MnGe₄S₅ (I4), spins antiparallel between neighbouring (001) planes
functional: PBEsol
magnetic moment per atom: 0.00 μB/atom

TiNb₃S₄Se₄ (P3m1)
functional: LDA
magnetic moment per atom: 0.00 μB/atom

AgCo (P4/mmm)
functional: WC
magnetic moment per atom: 0.86 μB/atom

MnSnPAs (I2₁2₁2₁)
functional: PBEsol
remark: not the ground state
magnetic moment per atom: 0.78 μB/atom

Sm2Cu2In (Cmmm), on the lattice of Sm2Ni2In
functional: PBEsol
magnetic moment per atom: 2.36 μB/atom

Y2MnZrS6 (R3), -0.8% biaxial strain in the (10-10) plane
functional: r2SCAN
magnetic moment per atom: 0.50 μB/atom

calcite-type iron borate, +2% [0001] uniaxial strain, lateral dimensions fixed
functional: LDA
magnetic moment per atom: 0.00 μB/atom

FeCo₄Si (C2/m)
functional: PBEsol
magnetic moment per atom: 1.27 μB/atom

Sr2VGeO6 (Fm-3m), +2.25% shear strain between [001] and [110]
functional: HSE06
magnetic moment per atom: 0.10 μB/atom

Mn₃Pt₅ (P2/m)
functional: r2SCAN
magnetic moment per atom: 0.00 μB/atom

VMnCoPt (Pmmm)
functional: PBEsol
remark: doubtful
magnetic moment per atom: 0.32 μB/atom

SrCaCoMoO₆ (P4₂/m)
functional: PBEsol
magnetic moment per atom: 0.30 μB/atom